DFT results

Compound, Space group, Case, Method, Remark, Result
CuZn2ScS4, #121, -, SCAN, doubtful: it includes the strain energy of another functional's geometry, energy of formation -1.13 eV/atom
rock-salt indium nitride, #225, "neutral H(i) defect, 32-atom host supercell, In-rich regime", PET-MAD-S 1.6 (machine-learned potential), -, defect formation energy 0.57 eV